DFT results

1. NbV4W [F-43m]: r2SCAN meta-GGA CIELAB lightness L* 84, a* value -3, CIELAB b* 4, colour coordinate C* (CIELAB) 5